Simulation summary

Crystal  Symmetry  Method  Remark  Volume [Å³/atom]
orthorhombic Ca$_2$CuNiSi$_4$  Imm2  HSE06  -  17.9
monoclinic RhNi$_2$Al$_4$  C2/m  PET-OMat-S (machine-learned potential)  -  13.8
tetragonal RuNbO$_4$  I4$_1$md  PBEsol  doubtful  11.0
orthorhombic LaRu$_2$SiP  Fmm2  SOGGA  -  16.7